Cu2Cr (space group I4/mmm), keeping the CrAu2 lattice
functional: BLYP
net moment: 0.00 μB/atom

Al6Ni2Co3Rh (space group I4/mmm)
functional: HISS
net moment: 0.34 μB/atom

Heusler Co2MnSi, -1.2% (001) biaxial strain
functional: LDA
net moment: 1.25 μB/atom
measured: unstrained Co2MnSi (full-Heusler, Fm-3m): saturation moment per atom 1.27 μB (bulk)

NiRuSi (space group P4/nmm)
functional: rMS-RPBEl
net moment: 0.46 μB/atom

Co3W (space group P-6m2)
functional: HSE06
remark: doubtful: it relaxed to a cell whose proportions differ from the given one's by over 8%
net moment: 1.49 μB/atom

RaSrCaFeS6 (space group F-43m), spins ferromagnetic
functional: HSE06
net moment: 0.33 μB/atom

CuCoAgW (space group F-43m)
functional: MGGAC
remark: doubtful
net moment: 0.38 μB/atom

cubic SrVO3 (space group Pm-3m)
functional: HSE06
net moment: 0.20 μB/atom